Simulation summary

gas-phase reaction Si(CH3)3(N(C(CH3)(NCH(CH3)2))(CH(CH3)2)) → CH3CH(CH3)NC(CH3)NC(CH3)CH3 + SiH(CH3)3
functional: PBE0-D3(BJ)
ν‡ (magnitude of the imaginary frequency): 424 cm⁻¹
d(C–H) at the transition state for the bond being cleaved: 1.469 angstrom
d(Si–N) at the transition state for the bond being cleaved: 3.419 angstrom
Si···H distance in the TS geometry (bond making): 1.57 angstrom

gas-phase reaction Al(C2H5)2(EtCp) → AlH(C2H5)(EtCp) + C2H4
functional: PBE0-D3(BJ)
ν‡ (magnitude of the imaginary frequency): 603 cm⁻¹
d(C–H) at the transition state for the bond being cleaved: 1.75 angstrom
d(Al–C) at the transition state for the bond being cleaved: 2.181 angstrom
Al···H distance in the TS geometry (bond making): 1.676 angstrom

gas-phase reaction PH2(NEt2) → PH + HNEt2
functional: PBE0-D3(BJ)
modulus of the imaginary harmonic frequency of the transition structure: 1519 cm⁻¹
r‡(P···H), breaking: 1.570 angstrom
r‡(P···N), breaking: 1.900 angstrom
TS N-H bond distance (bond being made): 1.319 angstrom

gas-phase reaction InMe2(dmp) + NH3 → InMe(NH2)(dmp) + CH4, dmp: 3-dimethylaminopropyl
functional: PBE0-D3(BJ)
modulus of the imaginary harmonic frequency of the transition structure: 1406 cm⁻¹
r‡(N···H), breaking: 1.266 angstrom
r‡(In···C), breaking: 2.567 angstrom
TS C-H bond distance (bond being made): 1.473 angstrom
TS In-N bond distance (bond being made): 2.236 angstrom

gas-phase reaction ZnH(NH2) → Zn + NH3
functional: PBE0-D3(BJ)
modulus of the imaginary harmonic frequency of the transition structure: 1075 cm⁻¹
r‡(Zn···H), breaking: 1.631 angstrom
r‡(Zn···N), breaking: 1.974 angstrom
TS N-H bond distance (bond being made): 1.803 angstrom

gas-phase reaction Ti(NMe2)3(NiPr2) → TiH(NMe2)3 + iPrN=CMe2
functional: PBE0-D3(BJ)
modulus of the imaginary harmonic frequency of the transition structure: 74 cm⁻¹
r‡(C···H), breaking: 2.106 angstrom
r‡(Ti···N), breaking: 2.523 angstrom
TS Ti-H bond distance (bond being made): 1.758 angstrom

gas-phase reaction Rh(hfac)(C2H4)2 + H2 → RhH(C2H4)2 + Hhfac, hfac: hexafluoroacetylacetonato
functional: PBE0-D3(BJ)
modulus of the imaginary harmonic frequency of the transition structure: 958 cm⁻¹
d(H-H) of the breaking bond in the transition state: 1.031 angstrom
r‡(Rh···O), breaking: 3.068 angstrom
TS O-H bond distance (bond being made): 1.245 angstrom
TS Rh-H bond distance (bond being made): 1.658 angstrom

gas-phase reaction Ta(NtBu)(NEtMe)3 → Ta(NtBu)H(NEtMe)2 + MeN=CHMe
functional: PBE0-D3(BJ)
modulus of the imaginary harmonic frequency of the transition structure: 158 cm⁻¹
r‡(C···H), breaking: 1.903 angstrom
r‡(Ta···N), breaking: 2.362 angstrom
TS Ta-H bond distance (bond being made): 1.853 angstrom